tetragonal intermetallic PtNiAl2 (I4/mmm), Ga(Pt) center, site fraction 1/8 / MACE-MPA-0 (machine-learned potential) (remark: doubtful: it relaxed to a cell whose proportions differ from the given one's by over 8%) / substitution energy: 2.6 eV
orthorhombic NbWSSe3 (Pmm2), vanadium on the Nb site (next to 4 S and 2 Se), site fraction 1/4 / optB88-vdW (remark: doubtful: it includes the strain energy of another functional's geometry) / substitution energy: 0.7 eV
trigonal Ga3PAsSb (P3m1), Cd(Ga) center (next to 1 As and 3 P), site fraction 1/12 / DFT-LDA (remark: doubtful: it includes the strain energy of another functional's geometry) / substitution energy: 0.6 eV
indium nitride InN, Ge(In) center, site fraction 1/18 / revPBE (remark: doubtful: it includes the strain energy of another functional's geometry) / substitution energy: -0.2 eV
hexagonal ordered Ge1.5Si1.5N4 (P-6), Ga(Ge) center, site fraction 1/6 / GGA-PBEsol / substitution energy: 0.9 eV
orthorhombic PbHfO3 (Pbam), In(Pb) center (4-fold site), site fraction 1/8 / r²SCAN+rVV10 (remark: doubtful: it includes the strain energy of another functional's geometry) / substitution energy: 0.9 eV
monoclinic potassium iron telluride KFeTe2 (C2/c), Cd(Fe) center, +3% biaxial strain in the (010) plane, 1/8 doping / MACE-MPA-0 (machine-learned potential) / substitution energy: -0.6 eV
CuAl2-type Ta2Ni (I4/mcm), Co(Ni) center, site fraction 1/8 / GGA-PBEsol / substitution energy: -0.1 eV